DFT results

[PBE0-D3(BJ)] gas-phase reaction InMe2(CF3) → InMe(CF3) + Me: In-C internuclear distance to the outgoing ligand in the undissociated reactant = 2.145 Å, Σ(Wiberg-Mayer bond orders) to the leaving ligand = 0.87, relaxed bond force constant k_relaxed for the bond that dissociates = 195 N/m, Bader charge of the leaving ligand in the reactant = -0.36 e, vertical electronic dissociation energy (unrelaxed fragments) = 305 kJ mol⁻¹
[r²SCAN on r²SCAN+rVV10 geometries] (NH2 + H)/Si(100)-(2×1) (one pair per dimer, all NH2 on one side of the row), C atom (in CO; bonded to O, and to N and Si of the surface) of reacted CO (turned into CH2NO (with NH2 from the slab, on Si)), surface coverage 0.85 nm⁻² (remark: other products may be lower; less sure, as electrons probably drifted into a level that the hole pulls down): final-state Bader charge of C, including the core-hole charge = 0.02 e, increase in the adsorbate's Bader electron population with the core hole (an overestimate of the charge transfer) = 1.16
[HSE06 on r²SCAN geometries] amorphous GaZnO_x (Ga/Zn = 1/1), O atom (bonded to 2 Ga and 2 Zn; 2.87 Å from the defect) at an O vacancy (charge +2; the missing O was bonded to 1 Ga and 3 Zn; nearest metals Zn at 2.0 Å, Zn at 2.3 Å, Zn at 2.5 Å, Ga at 3.2 Å and Ga at 3.2 Å) (remark: such values missed their lab check; a learned potential made the glass; includes a lasting rearrangement of the glass): ¹⁷O quadrupole coupling constant (C_Q) = 2.84 MHz
[r2SCAN meta-GGA] HfZrO4 (Pc), interstitial N, an ordered alloy, in the lowest form on its migration path (remark: a rival form or path lies close; not checked against measurements): defect relaxation volume in charge state +3 at E_F = E_VBM = 9.8 Å^3, ΔV_rel (q = +3, E_F = E_C) = 16.1 Å^3
[rev-vdW-DF2] surface reaction CH3C(CH2)NC_ads → CH3C(CH2)N_ads + C_ads at the Ni/Si-terminated (111) surface of NiSi (remark: the barrier may be far too high, as the path may not begin at the reactant's lowest pose): TS C···N distance (bond cleavage) = 1.98 Å, ν_imag of the transition state (magnitude, slab frozen) = 235 cm⁻¹, net Bader charge on the adsorbate in the activated complex = -2.67 e, ZPE difference between transition state and initial state = -0.08 eV
[harmonic transition-state theory on r²SCAN+rVV10//rev-vdW-DF2] decomposition of surface-bound CH3C(C)C(C)CH2 to surface-bound CH2C(C)C(C)CH2 and H on Ru(0001) with 3.9 coadsorbed O atoms per nm², A = 1.02 nm² (remark: the same calculation in rev-vdW-DF2 missed its lab check on clean surfaces' barriers; the layer rearranges into a higher form than its reference, and a lower one may exist): decadic logarithm of the forward rate coefficient in s⁻¹ at 200 °C = 4.0, decadic logarithm of the forward rate coefficient in s⁻¹ at 300 °C = 5.5, decadic logarithm of the forward rate coefficient in s⁻¹ at 400 °C = 6.5, log10(k_rev/s⁻¹) at 300 °C, per site at unit coverages = 6.4
[B2GP-PLYP-D3(BJ)//ωB97X-D3(BJ)] gas-phase dissociative ionization e⁻ + InMe(OMe) → In(OMe)⁺ + CH3 + 2 e⁻ (remark: not checked against measurements): thermodynamic threshold (T = 0 K) = 8.88 eV
[r2SCAN meta-GGA] a-InGaZnO4 (cooling rate 270 K/ps), Ga atom (bonded to 5 O; 3.84 Å from the defect) at an O vacancy holding two H (charge 0; as two H on metals; the missing O was bonded to 2 Ga and 1 Zn; nearest metals Zn at 1.8 Å, Ga at 2.0 Å, Ga at 2.2 Å, In at 3.6 Å and Zn at 3.7 Å) (remark: not checked against measurements; a learned potential made the glass; includes a lasting rearrangement of the glass; with the core hole its sign may differ): initial-state Ga 1s core-level binding energy shift relative to the Ga average in the defect-free film = 0.29 eV, initial-state Ga 1s core-level binding energy shift relative to the same atom in the defect-free structure = 0.36 eV
[ωB97M-V/SMD//B3LYP-D4 with 12 explicit outer waters] aqueous [Zr(CHO2)(OH)3(H2O)2] complex, octahedral, singlet, ligand bound by 1 carboxyl O; ligand, in any protonation state: formate: total intrinsic atomic orbital (IAO) charge on the outer waters = 0.05 e
[RPBE//rev-vdW-DF2] reaction Cu(hfac)2* → Cu(CF3C(O)CC(CF3)O)(hfac)* + H* on Cu(111), hfac: hexafluoroacetylacetonate (remark: the barrier may be too low, as DFT didn't follow the whole path): transition-state energy referenced to the vapor-phase reactant = 2.06 eV
[r²SCAN+rVV10] slab model of the monoclinic ZrO2 (-111) surface (P21/c, free-standing, 8 cation layers), unpassivated (remark: not checked against measurements; the k-mesh can miss a band edge): electron affinity (EA) based on the bulk conduction band edge, averaged over the top and bottom surfaces = 3.02 eV
[HSE06 hybrid DFT] N on O's site in amorphous In-Ga oxide (In:Ga = 2:1), at an O site originally bonded to In at 2.08 Å, In at 2.14 Å, In at 2.15 Å, In at 2.40 Å (remark: a learned potential made the glass; not checked against measurements, and a related check on crystals missed; one site in one model): reaction energy for filling the oxygen vacancy with ½N2 (charge state 0 → -1, Fermi level at the CBM, negative if favorable) = 0.88 eV, reaction energy for filling the oxygen vacancy with ½N2 (charge state +2 → -1, Fermi level at the CBM, negative if favorable) = 1.21 eV
[r2SCAN meta-GGA] Zn at the Σ5 (210)[001] symmetric tilt grain boundary in bcc Mo, substituting on the most compressed Mo site, one solute atom per 0.89 nm² (remark: this method missed its lab check): segregation energy relative to a substitutional site in bulk Mo (negative = favorable segregation) = -0.44 eV
[ωB97M-V/SMD//B3LYP-D4] H2PO4⁻-induced splitting of Si(OH)3-OSiH3 (SiO2 model cluster) at its Si–O bond under aqueous conditions, associative attack at 1 molar etchant, with 3 more water molecules included explicitly (remark: this method missed its lab check; in ωB97M-V/SMD it lies below a neighboring minimum, so is no barrier from that side): free energy of the third transition state (Si-O bond breaking) with respect to the isolated reactants at 25 °C = 61.1 kJ mol⁻¹
[harmonic transition-state theory on optB88-vdW//rev-vdW-DF2] dissociation of adsorbed SiH3OC(CH3)(CHC(CH3)(O)) into acac* and SiH3* on Ir(211), acac: acetylacetonate (remark: the same calculation in rev-vdW-DF2 missed its lab check on barriers; the path may rise further; the barrier may be far too high, as the path may not begin at the reactant's lowest pose; it probably has a faster way to split; only an estimate, as no saddle converged; a reactant or product has no intact minimum; further bonds break past the saddle): log10 of the reactive sticking coefficient at 300 °C = 0.0
[a collision-limit estimate on CCSD(T)//PBE0-D3(BJ)] gas-phase reaction W(O)H4 → W(O)H3 + H (remark: not checked against measurements): log10(k∞,max/s⁻¹) at 200 °C = -12.8, log10(k∞,max/s⁻¹) at 300 °C = -7.6, log10(k∞,max/s⁻¹) at 400 °C = -3.9
[RPBE//rev-vdW-DF2] the reaction MoOCl4* → MoOCl3* + Cl* on Si-terminated tetragonal MoSi2(112) precovered with 12.1 O per nm², 1.24 nm² cell (remark: this method puts whole depositions too far uphill; the surface itself rearranges; an adsorbed state may be short-lived; it may split as it lands; the layer has a lower arrangement that the search missed; may include a further rebuilding of the surface; the products may have a lower form, or attract): Δ_rE for separately adsorbed species = 0.37 eV
[r2SCAN meta-GGA] cubic ScAl3 (Pm-3m), freestanding nanowire (growth direction [110], diameter 0.55 nm), wire stoichiometry Al6Sc2, 8-atom 1D unit cell, alternative spin state, summed moment 0.12 μB/cell, max. local moment 0.06 μB (remark: not checked against measurements; another spin state competes): Sharvin conductance per unit area for current along the wire axis at room temperature = 1.10 ×10¹⁵ S/m²
[RPBE//r²SCAN+rVV10] amorphous HfOF2, reaction Hf(CH3)* + F* + Al(CH3)3(g) → Hf(CH3)2* + AlF(CH3)2(g) at a top Hf atom (originally bonded to 6 F), cell area 1.39 nm² (remark: not checked against measurements; one site of one small amorphous model): reaction energy of the ligand's uptake = 1.32 eV
[scalar-relativistic Hartree-Fock] single gas-phase pair of neutral Pd and Xe atoms, lowest electronic state found, unrestricted calculation (remark: unlike r2SCAN's): N↑ − N↓ at 0.6 Å separation = 4, N↑ − N↓ at 0.7 Å separation = 2, N↑ − N↓ at 0.9 Å separation = 2
[rev-vdW-DF2//r²SCAN+rVV10] aluminum (110) surface, bare before adsorption, with 4.4 × 10¹⁴ Cl atoms/cm² adsorbed, removal of one surface atom as AlCl(g), cell area 0.90 nm² (remark: not checked against measurements; an upper bound): lowest removal energy found among the sites, with any ligands supplied by the surface = 2.00 eV
[r²SCAN+rVV10] a-WO3 surface (4.1 OH nm⁻²) representing the native oxide of tungsten, reaction O-H* + Ru(tmm)(CO)3 → O-Ru(CO)3(tmm·H)* (Ru(tmm)(CO)3 = tricarbonyl(trimethylenemethane)ruthenium) at a full inhibitor layer of butylphosphonic acid (bound by BuPO3H2 + OH* → PC4H10O3* + H2O; 1.4 per nm²), supercell area of 1.46 nm² (remark: one patch of a glass that a learned potential made): reacting H–C bond distance at the saddle point = 1.36 Å, reacting Ru–O bond distance at the saddle point = 3.26 Å, reacting O–H bond distance at the saddle point = 1.39 Å, reacting Ru–C bond distance at the saddle point = 2.34 Å
[HISS] interstitial N2 molecule in a-InGaZnO of composition In:Ga:Zn = 1:2:1, mean for sites next to voids, Fermi energy at the conduction band edge, with respect to gaseous N2 (remark: a learned potential made the glass; not checked against measurements; without dispersion): E_f (q = 0) = 0.91 eV
[transition-state theory on rev-vdW-DF2//r²SCAN+rVV10] otherwise clean Si(001)-2×1, with its top layer of Ge, reaction Ge2H5* → GeH2* + GeH3* (decomposition of an adsorbed fragment; the group's GeH3 moves to a surface Ge atom that is three or more bonds from its site, and its Ge atom bonds to a surface Ge atom that is bonded to its site) at the two atoms of one dimer (Ge-Ge2H5 and Ge-H), 2.36 nm² cell (remark: r2SCAN+rVV10 missed its lab check on barriers; a lower path may exist; other bonds change too): base-10 logarithm of the barrier-crossing rate constant in s⁻¹ at 400 °C = -0.7, base-10 logarithm of the barrier-crossing rate constant in s⁻¹ at 600 °C = 2.7, base-10 logarithm of the barrier-crossing rate constant in s⁻¹ at 800 °C = 4.8, base-10 logarithm of the barrier-crossing rate constant in s⁻¹ at 1000 °C = 6.3